formula, space group, experimental value, theory, formation energy [eV/atom]
orthorhombic KVO3, "Amm2, no. 38", "KVO3 (orthorhombic, Pbcm): formation enthalpy = -1170 kJ/mol", r²SCAN, -2.50
rhombohedral LiBiS2, "R-3m, no. 166", -, r²SCAN, -0.85
TlSbS2, P-1, -, r²SCAN, -0.39
tetragonal Na13Sn3Se2, "I4/mmm, no. 139", -, r²SCAN, -0.50
rhombohedral MgIBr, "R3m, no. 160", -, rev-vdW-DF2, -1.29
monoclinic Bi2ClF5, "Cm, no. 8", -, vdW-DF-cx, -2.21
orthorhombic Cu2ZrSeS2, "Pmma, no. 51", -, HSE, -0.97
tetragonal CaBe2Ge2, "P4/nmm, no. 129", -, r²SCAN, -0.31
monoclinic PbZn11P4I12, "Pm, no. 6", -, r2SCAN+rVV10, -0.50
orthorhombic perovskite SrOsO3, -, -, r²SCAN, -1.94
rhombohedral Sb4TeSe2, "R3m, no. 160", -, r2SCAN+D4, -0.15
monoclinic KNdPdO3, "C2/m, no. 12", -, r²SCAN, -2.16